Simulation summary

InGaZnO4 (space group P2/m), Al on Zn's site next to interstitial F, an ordered alloy by HSE06 (remark: F_i can rearrange into a lower defect) -> binding energy (positive if they attract) (Al_Zn(+1) + F_i(-1) → Al_Zn–F_i(0)) 0.75 eV
diamond cubic Si (space group Fd-3m), Sb on Si's site next to interstitial F by HSE06 -> binding energy (positive if they attract) (Sb_Si(+1) + F_i(+1) → Sb_Si–F_i(+2)) -0.46 eV, binding energy (positive if they attract) (Sb_Si(+1) + F_i(-1) → Sb_Si–F_i(0)) 0.75 eV
monoclinic hafnium oxide (space group P21/c), complex of fluorine on the oxygen site and barium on the hafnium site by HSE06 (remark: the host may rearrange around Ba_Hf–F_O(+2); a lower state of Ba_Hf–F_O(+2) may be missing; the host may rearrange around Ba_Hf(+1); a lower state of Ba_Hf(+1) may be missing) -> binding energy (positive if they attract) (Ba_Hf(+1) + F_O(+1) → Ba_Hf–F_O(+2)) 0.44 eV
alpha-quartz germanium dioxide, complex of hafnium on the germanium site and aluminum on the germanium site by PBE0 -> binding energy (positive if they attract) (Al_Ge(0) + Hf_Ge(0) → Al_Ge–Hf_Ge(0)) 0.13 eV, binding energy (positive if they attract) (Al_Ge(-1) + Hf_Ge(0) → Al_Ge–Hf_Ge(-1)) -0.12 eV
α-quartz silica (space group P3221), complex of interstitial potassium and carbon on the silicon site by HSE06 -> binding energy (positive if they attract) (C_Si(+1) + K_i(+1) → C_Si–K_i(+2)) 0.10 eV, binding energy (positive if they attract) (C_Si(0) + K_i(+1) → C_Si–K_i(+1)) 0.25 eV, binding energy (positive if they attract) (C_Si(0) + K_i(0) → C_Si–K_i(0)) 2.35 eV
α-alumina, complex of lanthanum on the aluminum site and hafnium on the aluminum site by HSE06 (remark: some electrons of Hf_Al–La_Al(-2) may be the host's own; the host may rearrange around Hf_Al–La_Al(-2); some electrons of Hf_Al(-2) may be the host's own) -> binding energy (positive if they attract) (Hf_Al(-2) + La_Al(0) → Hf_Al–La_Al(-2)) 0.78 eV
monoclinic gallium oxide, complex of indium on the gallium site and beryllium on the gallium site by PBE0 -> binding energy (positive if they attract) (Be_Ga(+1) + In_Ga(0) → Be_Ga–In_Ga(+1)) 0.05 eV, binding energy (positive if they attract) (Be_Ga(0) + In_Ga(0) → Be_Ga–In_Ga(0)) 0.04 eV, binding energy (positive if they attract) (Be_Ga(-1) + In_Ga(0) → Be_Ga–In_Ga(-1)) 0.08 eV
HZO (HfZrO4) (space group Pc), complex of tantalum on the hafnium site and aluminum on the hafnium site, long-range-ordered alloy by HSE06 -> binding energy (positive if they attract) (Fermi level at mid-gap) 0.39 eV, binding energy (positive if they attract) (between neutral defects) 3.99 eV
bixbyite indium oxide (space group Ia-3), complex of the indium vacancy and titanium on the indium site by HSE06 (remark: the host may rearrange around Ti_In–v_In(+2); v_In(+2) can rearrange into a lower defect; the host may rearrange around v_In(+2)) -> binding energy (positive if they attract) (Fermi level at the host's own trapped hole's level) -0.17 eV
4H-silicon carbide (space group P63mc), complex of the silicon vacancy and scandium on the silicon site by r2SCAN (remark: Sc_Si–v_Si(0) can rearrange into a lower defect; the host may rearrange around Sc_Si–v_Si(0); Sc_Si–v_Si can rearrange into a lower defect; v_Si can rearrange into a lower defect) -> binding energy (positive if they attract) (Sc_Si(0) + v_Si(0) → Sc_Si–v_Si(0)) 0.61 eV
wurtzite ZnO (space group P63mc), Ag on Zn's site next to Sn on Zn's site by HSE06 -> binding energy (positive if they attract) (Fermi level at the valence band's top) 0.05 eV, binding energy (positive if they attract) (Fermi level at mid-gap) 1.05 eV, binding energy (positive if they attract) (Fermi level at the conduction band's bottom) 0.84 eV, binding energy (positive if they attract) (between neutral defects) 2.23 eV
zinc blende ZnS (space group F-43m), complex of the zinc vacancy and sodium on the zinc site by HSE06 (remark: Na_Zn–v_Zn can rearrange into a lower defect) -> binding energy (positive if they attract) (Fermi level at mid-gap) -0.58 eV, binding energy (positive if they attract) (Fermi level at the conduction band's bottom) -0.92 eV
rutile tin dioxide (space group P42/mnm), complex of nitrogen on the oxygen site and indium on the tin site by PBE0 (remark: N_O(+4) may not be converged; the host may rearrange around N_O(+4)) -> binding energy (positive if they attract) (In_Sn(-1) + N_O(+4) → In_Sn–N_O(+3)) 2.68 eV
monoclinic zirconia, complex of lanthanum on the zirconium site and aluminum on the zirconium site by HSE06 (remark: the host may rearrange around Al_Zr–La_Zr(0); the host may rearrange around Al_Zr(+1); the host may rearrange around La_Zr(+2)) -> binding energy (positive if they attract) (Fermi level at the host's own trapped hole's level) 1.41 eV
wurtzite aluminum nitride (space group P63mc), complex of the aluminum vacancy and calcium on the aluminum site by PBE0 (remark: Ca_Al–v_Al(-4) may not be converged; Ca_Al–v_Al can rearrange into a lower defect; v_Al can rearrange into a lower defect) -> binding energy (positive if they attract) (Ca_Al(-1) + v_Al(-3) → Ca_Al–v_Al(-4)) -0.68 eV
sinoite (disilicon dinitride oxide), silicon–oxygen divacancy by HSE06 (remark: v_O–v_Si(-4) may not be converged; v_Si(-4) may not be converged; v_Si can rearrange into a lower defect) -> binding energy (positive if they attract) (Fermi level at the conduction band's bottom) 0.25 eV
2H-tungsten diselenide (space group P63/mmc), complex of interstitial hydrogen and phosphorus on the selenium site by HSE06 -> binding energy (positive if they attract) (P_Se(-1) + H_i(+1) → P_Se–H_i(0)) 1.46 eV
zinc blende gallium arsenide (space group F-43m), complex of silicon on the arsenic site and beryllium on the gallium site by HSE06 -> binding energy (positive if they attract) (Be_Ga(-1) + Si_As(-1) + 2 h⁺ → Be_Ga–Si_As(0)) -0.07 eV, binding energy (positive if they attract) (Be_Ga(-1) + Si_As(-1) + h⁺ → Be_Ga–Si_As(-1)) -0.19 eV, binding energy (positive if they attract) (Be_Ga(-1) + Si_As(-1) → Be_Ga–Si_As(-2)) -0.58 eV
calcium fluoride (CaF2) (space group Fm-3m), complex of interstitial hydrogen and yttrium on the calcium site by HSE06 (remark: the host may rearrange around Y_Ca–H_i(-1)) -> binding energy (positive if they attract) (Y_Ca(0) + H_i(-1) → Y_Ca–H_i(-1)) 0.62 eV
zinc blende indium phosphide (space group F-43m), complex of zinc on the indium site and cadmium on the indium site by HSE06 -> binding energy (positive if they attract) (Cd_In(-1) + Zn_In(-1) → Cd_In–Zn_In(-2)) -0.29 eV
zinc blende boron nitride, complex of magnesium on the boron site and beryllium on the boron site by HSE06 -> binding energy (positive if they attract) (Fermi level at the valence band's top) 0.94 eV, binding energy (positive if they attract) (Fermi level at mid-gap) -0.76 eV, binding energy (positive if they attract) (Fermi level at the conduction band's bottom) -0.76 eV, binding energy (positive if they attract) (between neutral defects) 1.01 eV
wurtzite gallium nitride, complex of interstitial fluorine and beryllium on the gallium site by HSE06 (remark: Be_Ga–F_i can rearrange into a lower defect; F_i can rearrange into a lower defect) -> binding energy (positive if they attract) (Fermi level at mid-gap) 0.06 eV, binding energy (positive if they attract) (Fermi level at the conduction band's bottom) -0.55 eV, binding energy (positive if they attract) (between neutral defects) 2.17 eV
cubic Sc2O3 (space group Ia-3), Mg on Sc's site next to a vacancy of O by PBE0 -> binding energy (positive if they attract) (Mg_Sc(-1) + v_O(+2) → Mg_Sc–v_O(+1)) 0.98 eV, binding energy (positive if they attract) (Mg_Sc(-1) + v_O(+1) → Mg_Sc–v_O(0)) 0.50 eV, binding energy (positive if they attract) (Mg_Sc(-1) + v_O(0) → Mg_Sc–v_O(-1)) 0.06 eV
cubic yttrium oxide, complex of nitrogen on the oxygen site and fluorine on the oxygen site by HSE06 -> binding energy (positive if they attract) (Fermi level at mid-gap) 0.39 eV, binding energy (positive if they attract) (Fermi level at the conduction band's bottom) -0.15 eV, binding energy (positive if they attract) (between neutral defects) 3.04 eV